Calculated properties

compound & symmetry & system & theory & remark & result \\
\hline
amorphous HfO₂ with 6.7 OH/nm² & - & reaction O-H* + HfCp2Cl2 → O-Hf(C5H5)2Cl* + HCl (HfCp2Cl2 = dichlorobis(cyclopentadienyl)hafnium) at a full inhibitor layer of acetylacetone (enol) (bound by Hacac + OH* → C5H7O2* + H2O; 3.3 per nm²), less one molecule per cell,, cell footprint 1.19 nm² & HSE06-D3(BJ)//r²SCAN+rVV10 & not checked against measurements; a spectator ligand has slipped on or left its metal; one patch of a glass that a learned potential made & reaction energy from the separated reactants to the separated products 2.49 eV \\
S substituting for Si at the Σ3 (112)[1-10] symmetric tilt grain boundary in fluorite CoSi2 & - & 0.96 solute atoms per nm² & LAK + Landauer transport & the same calculation in r2SCAN missed its lab check on pure metals' clean boundaries; may not be converged & change in specific resistance relative to the clean grain boundary -0.29 fΩ m²; areal resistance 1.51 fΩ m²; ⟨R⟩, average electron reflection probability 54.9 %; Landauer G/A 0.3632 ×10¹⁵ S/m² \\
BH₂OH on W(110) & - & - & rev-vdW-DF2 & this method missed its lab check on binding energies & G_ads (harmonic), 10 Pa, 200 °C -1.05 eV; G_ads (harmonic), 10 Pa, 300 °C -0.77 eV; G_ads (harmonic), 10 Pa, 400 °C -0.50 eV \\
polar orthorhombic (Pca21) ZrO₂ with Ce on 6.25% of the cation sites & - & zero pressure, single Zr₃₀Ce₂O₆₄ SQS realization, uniform (no nucleation or domain walls) switching via Pbcm with through-plane O displacement past the cations & GGA-PBEsol & not checked against measurements & ferroelectric switching barrier 134.6 meV per formula unit; energy of the switched state relative to the initial state, with the dopant sites unchanged -0.1 meV per formula unit; ½ΔP on switching, c-axis component 68.2 μC cm⁻² \\
amorphous TiO2 with 4.1 OH per nm² & - & reaction O-[C4H12NSi]* + MoO2Cl2 → O-MoOCl2(O[C4H12NSi])* at a full inhibitor layer of bis(dimethylamino)dimethylsilane (bound by SiMe2(NMe2)2 + H* → SiC4H12N* + C2H7N; 2.0 per nm²), 1.46 nm² cell, gas at 10 Pa & transition-state theory on HSE06-D3(BJ)//r²SCAN+rVV10 & not checked against measurements; one patch of a glass that a learned potential made; the product can fall back, so it assumes a further step that takes 1 s; with estimated vibrations & log10 of the site-normalized net reaction rate in s⁻¹ at 250 °C, with competing channels neglected -3.3; log10 of the site-normalized net reaction rate in s⁻¹ at 400 °C, with competing channels neglected -5.7; log10 of the site-normalized net reaction rate in s⁻¹ at 550 °C, with competing channels neglected -7.2 \\
CH₄(ads) → CH₃(ads) + H(ads) on the Rh(111) surface & - & - & rev-vdW-DF2 & this method missed its lab check & reaction barrier measured from the adsorbed reactant 0.62 eV; apparent activation barrier, referenced to the gas-phase reactant 0.47 eV \\
wurtzite-structure ZnO with 8.33% of its cation sites occupied by Ca & - & no applied stress, one quasirandom Zn₄₄Ca₄O₄₈ supercell, single-domain homogeneous reversal by way of the h-BN-type structure & r²SCAN+rVV10 & - & V_TS per cation 23.11 Å3; c/a ratio at the transition state 1.296; calculated band gap (at the transition state) 1.6 eV \\
Cr + Ag system (two neutral atoms in free space) & - & lowest state identified, atoms colliding head-on, vs. initial relative kinetic energy & scalar-relativistic Hartree-Fock & not checked against measurements & classical turning point at 1000 eV 0.604 Å; classical turning point at 3000 eV 0.4216 Å \\
gaseous PdF2 & - & - & r²SCAN-D4//PBE0-D3(BJ) & spin-orbit coupling is treated only roughly; a ground state's spin is unsure & E_BS(M_S = 0) − E(S = 1) 13.5 kJ/mol \\
antiparallel bilayer of MoSe2 on WSe2 sliding from AbA BaB to AbA CbC stacking & - & stacking written from the bottom layer up, anion sites capitalized, lattice mismatch fully accommodated by strain & r²SCAN+rVV10 & not checked against measurements & sliding barrier E_b from the AbA BaB state 25.41 meV per unit cell; sliding barrier per unit area E_b/A from AbA BaB stacking 2.690 meV/Å²; sliding energy barrier from AbA CbC stacking 3.97 meV per unit cell; maximum shear stress along the interlayer sliding path out of AbA BaB 563 MPa \\
zinc-blende GaP & F-43m, No. 216 & P-on-Ga antisite (P_Ga), lowest-energy configuration for each charge state & HSE06 hybrid DFT & not checked against measurements & transition level ε(0/+1) measured from the VBM 1.22 eV; pressure coefficient of the (+1/0) transition level relative to the valence band maximum -11 meV/GPa; d[E_C − ε(+1/0)]/dP -10 meV/GPa \\
regular O site near the interface between amorphous InGaZnO₄ and amorphous HfO₂ on top of it & - & 0.1 Å into the amorphous InGaZnO4 from interface 2, total charge +1, reaction: O-H → H on another O, sought towards the channel's middle & HSE06 + transition-state theory with a kT/h prefactor & one path at one site in one model; not checked against measurements & log10 of the ZPE-corrected forward rate constant in s⁻¹ at 125 °C 1.5; log10 of the ZPE-corrected forward rate constant in s⁻¹ at 400 °C 6.4; log10 k_r (s⁻¹, ZPE-corrected, T = 125 °C) 1.0; log10 k_r (s⁻¹, ZPE-corrected, T = 400 °C) 6.1 \\
ion-pair production in the gas phase (e + (CH₂SiH₃)₂ → SiH₃CHCH₂SiH₃⁺ + H⁻ + e) & - & parent molecule: 1,4-disilabutane & B2GP-PLYP-D3(BJ)//ωB97X-D3(BJ) & not checked against measurements & thermodynamic threshold (T = 0 K) 10.36 eV \\
wurtzite GaN with Sr on 4.17% of the cation sites and Zr on 4.17% of the cation sites & - & stress-free, one quasi-random Ga44Sr2Zr2N48 cell, single domain & DFT-LDA & the same calculation in r2SCAN+rVV10 missed its lab check & piezoelectric charge constant d33 4.3 pm/V; piezoelectric charge constant d31 -2.1 pm/V; piezoelectric charge constant d15 -4.0 pm/V; d33,f (clamped film, along c) 3.02 pm/V \\
α-cristobalite SiO₂ cut along the (101) plane and hydroxylated to 4.9 Q³ Si–OH groups per nm² & - & etch step (*CH2)(*O)2SiF + H2O(g) → (*CH2)(*O)SiF(OH) + *OH (H2O breaking the Si-O back bond; CH2 in place of one of the site's O neighbours), computational cell spanning 1.63 nm² in the surface plane & HSE06-D3(BJ)//r²SCAN+rVV10 & r2SCAN+rVV10 missed its lab check on barriers; a higher saddle may lie on the way & energy barrier from the adsorbed reactants to the transition state 1.76 eV; E(TS) − E(separated reactants) 1.14 eV; reverse activation barrier 1.14 eV \\
reaction Ta(N(CH3)2)2* → Ta(CH3NCH2)(N(CH3)2)* + H* on N-terminated ε-TaN(10-11) & - & - & r²SCAN+rVV10//rev-vdW-DF2 & this method puts whole depositions too far uphill & energy of reaction with all species adsorbed separately -0.99 eV \\